First-principles data

hafnium diboride in P6/mmm, #191, vacancy-mediated Li diffusion, on the Hf sublattice, in a pair with one Hf vacancy by r2SCAN (remark: not checked against measurements; activation energies built on it missed their lab check) => migration barrier (within the (001) plane) 4.92 eV, upper bound on the migration barrier (in all three dimensions) 8.91 eV, top of the highest hop in which the guest moves (above the lowest guest-vacancy pair) 1.48 eV
bare Mo(110) surface, C atom (bonded to H, C and 2 Co, and to 3 Mo of the surface) of intact adsorbed dicobalt hexacarbonyl tert-butylacetylene, adsorbed at an areal density of 0.65/nm² by RPBE ΔSCF on r2SCAN+rVV10 geometries (remark: its lab check passed, but had no case like this; partly dissociated, with a bond stretched by over 18%) => core-level C 1s binding energy (from the Fermi level, calibrated to one measured line) 284.37 eV